{"formula": "RbNa5As2", "sg": "Immm", "case": "(010) surface, 4.5 Å film", "xc": "sX-LDA", "ionization potential [eV]": 2.89}
{"formula": "ordered Ge0.6Si0.4", "sg": "I41/amd", "case": "(001) facet, hydrogen-terminated film, 20.9 Å thick", "xc": "r2SCAN", "ionization potential [eV]": 4.66}
{"formula": "GaSe", "case": "S at the Se position (site 1 of 3) in a sheet, 1 of 18 replaced", "xc": "HSEsol", "ionization potential [eV]": 6.09}
{"formula": "KRbSe5", "sg": "Cm", "case": "(010) facet, film 21.0 angstroms in thickness", "xc": "LDA", "remark": "doubtful: the cells may differ in a second way, such as a distortion that only some of them made, so their differences needn't come from the stated change", "ionization potential [eV]": 4.41}
{"formula": "ordered Mg0.4Cd0.6S0.2Se0.8", "sg": "R3m", "case": "(11-20) facet, film 4.2 angstroms in thickness", "xc": "PBEsol", "ionization potential [eV]": 6.03}
{"formula": "VRbCl6", "sg": "C2/m", "case": "(010) facet, film 6.9 angstroms in thickness", "xc": "PBEsol", "ionization potential [eV]": 7.07}
{"formula": "Ca2VO4", "case": "(010) film, about 14 Å thick (on the ordered crystal's own axes)", "xc": "r2SCAN", "ionization potential [eV]": 2.88}
{"formula": "HfSeTe", "sg": "Cm", "case": "two-dimensional (2D) nanosheet, 2-layer stack", "xc": "HISS", "remark": "doubtful: this k-mesh is coarse for a metal", "ionization potential [eV]": 5.35}
{"formula": "Sn2SrAs2", "sg": "R-3m", "case": "(11-20) facet, film 6.3 angstroms in thickness", "xc": "PBEsol", "ionization potential [eV]": 3.85}
{"formula": "NbK2RbO4", "sg": "I-42m", "case": "(100) facet, film 5.9 angstroms in thickness", "xc": "r2SCAN", "ionization potential [eV]": 4.66}
{"formula": "ordered Cs0.5Rb0.5HCl2", "sg": "I422", "case": "(100) facet, film 3.6 angstroms in thickness", "xc": "HISS+SOC", "ionization potential [eV]": 8.25}
{"formula": "Cd4HgSeTe4", "sg": "Cm", "case": "(010) surface, 9.1 Å film", "xc": "LDA", "ionization potential [eV]": 5.37}